We ran transition-state theory on HSE06-D3(BJ)//r²SCAN+rVV10 on the reaction OH* + CF3COOH → O2CCF3* + H2O on methylated amorphous SiO₂ as a model for SiOCH, with 2.8 Si–CH₃ nm⁻² and 1.4 OH nm⁻² (1.45 nm² slab cell, gas phase at 10 Pa) (remark: r2SCAN+rVV10 missed its lab check on sticking probabilities; one patch of a glass that a learned potential made; the slab may have a lower form) and found that its Arrhenius E_a of the reaction from the adsorbed state at 250 °C is 1.11 eV, its log10 of the rate constant from the adsorbed state in s⁻¹ at 250 °C is 1.6, its log10 of the back-reaction rate constant in s⁻¹ at 250 °C is 4.8 and its log10 of the reaction probability per surface collision at 250 °C is -9.2.